Calculated properties

| Crystal | Space group | Case | Theory | Remark | Result |
|---|---|---|---|---|---|
| CsSc3Te4 | P-3m1 | - | r2SCAN | - | shear elastic modulus 23 GPa; Young's modulus (Y) 59 GPa |
| KZr14S12 | Cmmm | (001) surface | r2SCAN | - | vacuum work function 1.02 eV |
| Zn4Mg15O19 | P6_3 | - | HSE06 | - | theoretical E_g 4.60 eV |
| pyrochlore Ru2Ca2O7 | - | - | r2SCAN+U | - | max. atomic moment 1.56 μB; volume magnetization μ_0M 0.00 T; lowest energy among non-FM spin configurations, referenced to FM -62 meV per magnetic atom |
| AlFe6B6 | Cmmm | - | r2SCAN | - | max. atomic moment 2.02 μB; volume magnetization μ_0M 1.14 T; absolute DOS spin polarization at E_F 36 %; lowest energy among non-FM spin configurations, referenced to FM 16 meV per magnetic atom |
| TaMg2Ag3O6 | C2/m | - | r2SCAN | - | atomic volume 12.8 A^3/atom |
| ordered MgSe0.5S0.5 | R-3m | - | evGW0 from r2SCAN | - | E_g^dir (evGW₀) 4.78 eV |
| VTi2O6(011) | C2/m | - | r2SCAN+rVV10 | - | γ_surf 0.87 J/m2 |
| V3Ni6Al | P21/m | (101) surface | r2SCAN | - | vacuum work function 4.33 eV |
| ordered Mg0.2Zn0.8Te | I-4 | - | r2SCAN | - | high-frequency dielectric constant ε_∞ (r2SCAN) 7.13 |
| Ti9CdTlB16 | P3m1 | - | r2SCAN | - | ΔH_f -0.97 eV per atom |
| Mg16Zn16Te31S | Cmm2 | - | HSEsol | - | atomic volume 30.2 A^3/atom |
| Hf4O10Te | P2_1 | - | r2SCAN | - | theoretical E_g 3.57 eV |
| Lu3Si2 | P4/mbm | - | r2SCAN | the magnetic order is undecided | max. atomic moment 0.05 μB; volume magnetization μ_0M 0.03 T; absolute DOS spin polarization at E_F 1 %; lowest energy among non-FM spin configurations, referenced to FM 0.0 meV per magnetic atom |
| RuC16S7F48 | Cm | - | r2SCAN+rVV10 | the magnetic order is undecided | max. atomic moment 0.89 μB; volume magnetization μ_0M 0.02 T; lowest energy among non-FM spin configurations, referenced to FM 0.0 meV per magnetic atom |
| NbNaO2 | P6_3/mmc | point defect H_i | r2SCAN, against HSE06's band edges | - | donor CTL below the CB minimum 0.93 eV; energy of the defect's acceptor level (E_VBM = 0) 1.63 eV; depth ΔE of the deepest defect level from the closer of E_c and E_v 0.93 eV |